Simulation summary

* zinc-blende GaP (F-43m), +0.75% biaxial strain in the (001) plane: GFN1-xTB (tight binding) total energy per atom referenced to zero strain 0.830 meV atom⁻¹, avg. in-plane stress (+ = tension) 0.784 GPa
* MgZnTe2 (R3m, #160): PBE0@PBE theoretical lowest direct band-gap energy E_dir 2.898 eV